Calculated properties

We ran HSE06 hybrid DFT on the Li_Mg–Na_Mg pair in MgO [Fm-3m] (charge 0, spin 1, about C2v symmetry, nucleus: Mg with 6 O at 2.02 to 2.14 Å, 2.14 Å from the atom with the most spin, mean of 2 alike) (remark: HSE06, which gave the structure, may spread the hole too far; the isotropic part lacks core polarization) and found that its isotropic hyperfine constant a(²⁵Mg) is 2.60 MHz and its b(²⁵Mg) = (A∥ − a)/2 is -0.35 MHz.